Calculated properties

clean Ru(0001) surface versus an a-Ta₂O₅ surface with 4.7 OH groups per nm², initial uptake of tricarbonyl(trimethylenemethane)ruthenium after the inhibitor trimethoxy(propyl)silane (100 Pa; a layer with a one-molecule gap in each cell wherever it stays), precursor gas at 10 Pa by transition-state theory on optB88-vdW//r2SCAN+rVV10 (no better than guessing on published processes) (remark: r2SCAN+rVV10 missed its lab check on sticking probabilities; first steps on ideal surfaces, not a film's selectivity; one patch of a glass that a learned potential made; the slab has a lower form; this approach missed its lab check on selectivity; uptake on Ru(0001) may be too high; uptake on Ta2O5 may be too high) -> log10 of the uptake rate on Ru(0001) over that on Ta2O5 (150 °C) 8.1